[r²SCAN] Mg3Au2Zn2 (space group Cmmm, no. 65): bulk modulus = 81 GPa